Simulation summary

## NaMgCd6 (P-6m2)
DFT-r2SCAN results
volume: 22 Å³/atom